DFT results

SiO2/Si0.75Ge0.25(110) strained to Si, Si dangling bond (backed by three Si, a centre of the Pb family) with N in place of the Si near the interface, 1.0 Å into the Si0.75Ge0.25 from interface 1 / hybrid DFT (HSE06) (remark: one site in one model; not checked against measurements) / passivation reaction energy (negative if exothermic) exchanging atoms with N2 molecules and Si (Fermi level at mid-gap of Si0.75Ge0.25): -1.25 eV